Calculated properties

HSE06 on r2SCAN geometries predicts that vanadium on the silicon sublattice at the Si core of a basal 90° Shockley partial in silicon carbide in P6₃mc, no. 186 (4H polytype, Burgers vector 1/3⟨1-100⟩, line along ⟨11-20⟩, glide plane (0001), core structure: glide set, with the single-period reconstruction, one defect per 12.3 Å of line) (remark: the same calculation in r2SCAN missed its lab check in Si) has a binding energy to the dislocation in charge state 0 (positive = attractive) of 0.97 eV, a binding energy to the dislocation in charge state +1 (positive = attractive) of 0.83 eV and a binding energy to the dislocation in charge state -1 (positive = attractive) of 0.96 eV.

HSE06 on r2SCAN geometries predicts that B on Ga's site at the As core of the Lomer edge dislocation in GaAs in F-43m (Burgers vector 1/2⟨110⟩, line along ⟨110⟩, glide plane (001), core structure: 5/7 ring, one defect per 16.0 Å of line) (remark: the same calculation in r2SCAN missed its lab check in Si; the crystal between the cell's cores is strongly sheared) has a dislocation binding energy for a Fermi level 0.28 eV above the valence band maximum, positive if attractive of 1.02 eV and a dislocation binding energy for a Fermi level 0.69 eV above the valence band maximum, positive if attractive of 1.02 eV.